First-principles data

silver aluminium selenide (P3m1) by r2SCAN+D3(BJ) => formation energy -0.64 eV per atom
W2TaB2 (P4/mbm) by MS1 => formation energy -0.30 eV per atom
Mo2SiP (P4mm) by HSE06 hybrid DFT => formation energy -0.48 eV per atom
ordered InAs0.2Sb0.8 (R3m) by PBEsol+D3(BJ) (remark: doubtful: it includes the strain energy of another functional's geometry) => formation energy 0.01 eV per atom
B6N2P2SbAs (P1) by r2SCAN+SOC (remark: doubtful: it includes the strain energy of another functional's geometry) => formation energy -0.17 eV per atom
PtAg3 (Pm-3m) by RPA@r2SCAN => formation energy 0.00 eV per atom
Li4CdN2 (R-3m) by DFT-LDA => formation energy -0.61 eV per atom
MgAuZn (Pm) by PET-MAD-S 1.6 (machine-learned potential) => formation energy -0.35 eV per atom
ScZr3Ga2 (P-4m2) by MS0 => formation energy -0.43 eV per atom
BaIrSiO6 (P312) by GGA-PBEsol (remark: doubtful) => formation energy -1.94 eV per atom
CsTlSiCl5Br (Imm2) by DFT-LDA => formation energy -1.48 eV per atom
CdGeTeO6 (P312) by r2SCAN+rVV10 => formation energy -1.51 eV per atom
ordered Hf2In0.5Al0.5 (P-6m2) by SOGGA11 => formation energy -0.17 eV per atom
ordered Hf0.75Ti0.25Ir (Imm2) by GGA-PBEsol => formation energy -0.85 eV per atom
LaAgCdAs2 (P3m1) by optB88-vdW => formation energy -0.69 eV per atom
LaNi2PN (Cmcm) by optPBE-vdW => formation energy -0.91 eV per atom
cobalt arsenic sulfide (Pmn2_1) by GGA-PBEsol => formation energy -0.57 eV per atom
Ag2TaAsO6 (P-1) by WC (remark: doubtful: it includes the strain energy of another functional's geometry) => formation energy -1.39 eV per atom
MnSi (Pm-3m) by RPA@r2SCAN => formation energy -0.23 eV per atom [expt.: MnSi (P213): formation enthalpy -60.2 kJ/mol, or -0.312 eV/atom]
dititanium carbide (Pbcn) by rMS-RPBEl (remark: doubtful: it includes the strain energy of another functional's geometry) => formation energy -0.65 eV per atom
Cs2FBr (R-3m) by GGA-PBEsol => formation energy -2.25 eV per atom
ordered YIn0.5Al0.5S3 (R3) by optB88-vdW => formation energy -1.66 eV per atom
CrAgSe4 (P2/m) by HSE06 hybrid DFT => formation energy -0.31 eV per atom
Hf3S (R-3c) by MS1 => formation energy -0.60 eV per atom
Mg2SnPbPAs3 (P1) by LAK => formation energy -0.32 eV per atom
WNiGa (P-62m) by SCAN (remark: doubtful: it includes the strain energy of another functional's geometry) => formation energy 0.12 eV per atom
iodyl fluoride (Cc) by SCAN+rVV10 => formation energy -0.88 eV per atom
Sc3In3AlN7 (R3m) by LAK (remark: doubtful: it includes the strain energy of another functional's geometry) => formation energy -1.00 eV per atom
cobalt distannide (I4/mcm) by SCAN+rVV10 => formation energy 0.04 eV per atom
FeNiCu2 (I-4m2) by MACE-MPA-0 (machine-learned potential) => formation energy 0.05 eV per atom
NbIrPb (F-43m) by HSE06 hybrid DFT => formation energy -0.36 eV per atom
BaZnGe (P6_3/mmc) by DFT-LDA => formation energy -0.51 eV per atom